Computed values

## SrZn2 (space group P6/mmm, hexagonal)
DFT (PBEsol) results
ΔH_f: -0.20 eV atom⁻¹

## Ba4Ca5Se3Te6 (space group C2)
MS1 results
m_h* (harmonic average over directions): 0.453 m_e

## BaFeP (space group P4/nmm), (100) surface, 11.4 Å film
DFT (PBEsol) results
WF: 2.81 eV

## CdI2-type stannic selenide, Hf atom occupying a Sn lattice site, 5.56% Hf doping
HISS results
theoretical maximum bandgap in the neighbourhood of the Fermi energy: 1.722 eV
theoretical ε(lowest unoccupied) − ε(highest occupied): 1.722 eV
measured: undoped SnSe2 (P-3m1): band gap = 1.02 eV

## BaIrP (space group P213, cubic), Se atom occupying a P lattice site, 1/8 substitution
DFT (PBEsol) results
substitution energy E_sub: 0.34 eV

## Mo2Pt4Ni3 (space group C2/m, monoclinic)
DFT (r2SCAN) results
ΔH_f: -0.25 eV atom⁻¹

## Sc4Co2Au (0001) surface (space group R-3m, rhombohedral), 21.3 Å thick film
hybrid DFT (HSE06) results
theoretical E_g: 0.00 eV

## HgZn5Te6 (space group R3, rhombohedral), neutral antisite Zn on the Te sublattice (site 2 of 4), supercell size: 24 atoms, reference: pure elements
DFT (PBEsol) results
energy of formation: 3.56 eV

## Mg6TiO8 (space group Fm-3m), neutral H interstitial, 30-atom cell
LDA+U results
M_tot per cell: 1 Bohr magnetons
maximum site-projected spin moment: 0.449 Bohr magnetons

## Ti5Si (100) surface (space group Cmmm, orthorhombic), 7.8 Å thick film
vdW-DF-cx results
theoretical E_g: 0.00 eV

## ordered Sn0.125Ge0.5625Si0.3125 (space group Cm, monoclinic), Bi atom occupying a Ge lattice site (site 2 of 9), 1/27 substitution
DFT (r2SCAN) results
density of electronic states g(E) within roughly 0.4 eV on either side of the Fermi level: 0.163 states/eV per atom

## VMoTaO6 (space group P-421m), (100) surface, 7.1 Å film
DFT (PBEsol) results
total magnetic moment per atom: 0.10 μB/atom

## V3Mo5N8 (space group P2/m, monoclinic), neutral Mo-site vacancy (site 1 of 4), periodic cell with 32 atoms
rMS-RPBEl results
density of electronic states g(E) within roughly 0.4 eV on either side of the Fermi level: 0.406 states/eV per atom

## Rb2RhCo2S4 (space group Fmmm, orthorhombic), Ir atom occupying a Co lattice site, 1/8 substitution
r2SCAN+rVV10 results
theoretical maximum bandgap in the neighbourhood of the Fermi energy: 0.376 eV
theoretical ε(lowest unoccupied) − ε(highest occupied): 0.376 eV

## AgCuHgSiSe4 (space group I-4), Zn substituting for Hg, 1 in 4
DFT (PBEsol) results
substitution energy E_sub: -0.60 eV

## Ba2PtSi (space group R3m, rhombohedral)
r2SCAN-L results
density of electronic states g(E) within roughly 0.4 eV on either side of the Fermi level: 0.779 states/eV per atom

## La3IrO7 (space group Cmcm)
hybrid DFT (HSE06) results
maximum site-projected spin moment: 1.030 Bohr magnetons

## YPt6B2 (space group P6/mmm, hexagonal), neutral Y-site vacancy, periodic cell with 54 atoms
DFT (LDA) results
density of electronic states g(E) within roughly 0.4 eV on either side of the Fermi level: 0.312 states/eV per atom

## Ge5Si2C (space group Cmm2, orthorhombic), As atom occupying a C lattice site, 1/4 substitution
WC results
density of electronic states g(E) within roughly 0.4 eV on either side of the Fermi level: 0.164 states/eV per atom

## CoFCl (space group P21/m, monoclinic), atomically thin sheet, 2 monolayers
rVV10 results
IP: 6.37 eV

## TiNi8 (100) surface (space group I4/mmm, tetragonal), 14.9 Å thick film
DFT (PBEsol) results
WF: 4.78 eV

## Rb4IrO4 (space group C2/m), (010) surface, 6.5 Å film
HSE03 results
total magnetic moment per atom: 0.33 μB/atom

## PtPd2Te4Se2 (space group Cm, monoclinic), Cl atom occupying a Se lattice site (next to 3 Pd), 1/6 substitution
DFT (r2SCAN) results
remark: doubtful: the average over energy may be far from the value at the Fermi level itself, and can even change the other way
density of electronic states g(E) within roughly 0.4 eV on either side of the Fermi level: 0.377 states/eV per atom

## In3Ga3PAs5 (space group P1, triclinic)
SCAN results
remark: doubtful: it includes the strain energy of another functional's geometry
ΔH_f: -0.34 eV atom⁻¹